First-principles data

(101)-oriented alpha-cristobalite SiO2 with 4.9 Q3 Si-OH surface sites per nm², band of the scissor of SiH2 bonded to I and O (one mode per cell) at the reacting site before the step O-SiH2I* + H2O → O-SiH2(OH)* + HI (earlier: SiH2I2 binds at O-H and loses I as HI), simulation cell of 1.6 nm² by r2SCAN+rVV10 (remark: not checked against measurements) => infrared intensity per cell for polarization perpendicular to the surface 7.5 km/mol
clean Si(001)-(2×1) surface, band of the antisymmetric C-H stretch of CH3 bonded to Si (2 modes per cell) at the reacting site after the step SiH3CH3(g) → SiH2CH3* + H* (at the two atoms of one dimer (bare Si and bare Si)), simulation cell of 2.4 nm² by PBEsol (remark: not checked against measurements; the product may have lower forms) => infrared intensity per cell for polarization perpendicular to the surface 1.2 km/mol